Simulation summary

Al₃Ru₂ [I4/mmm], random distribution of F on the Ru sublattice, c = 6.0/100 per lattice site, or 15% relative to Ru sites only by DFT-PBEsol (remark: many defects may have changed form on relaxing; not fully relaxed) → minimum F–F nearest-neighbor distance 2.26 Å, minimum F–Ru nearest-neighbor distance 2.22 Å, minimum F–Al nearest-neighbor distance 1.80 Å, minimum Ru–Ru nearest-neighbor distance 2.92 Å, minimum Ru–Al nearest-neighbor distance 2.36 Å, minimum Al–Al nearest-neighbor distance 2.51 Å